Calculated properties

Crystal & Space group & Method & Result \\
\hline
CuBa$_{2}$O$_{4}$ & I4/mmm, #139 & r²SCAN & mean phonon frequency (Ba) 115 cm-1; mean phonon frequency (Cu) 247 cm-1; mean phonon frequency (O) 314 cm-1 \\
rhombohedral lanthanum nickel manganite & R$\bar{3}$, #148 & r2SCAN+U & mean phonon frequency (La) 128 cm-1; mean phonon frequency (Ni) 248 cm-1; mean phonon frequency (Mn) 351 cm-1; mean phonon frequency (O) 398 cm-1 \\